Computed values

* SbTeI (antimony telluroiodide) (space group No. 160), anion: I: r2SCAN+rVV10 hydrolysis energy (forming HI) 1.13 eV per H₂O
* AgCdScI6 (space group P312), anion: I: r2SCAN+rVV10 hydrolysis energy (forming HI) -0.13 eV per H₂O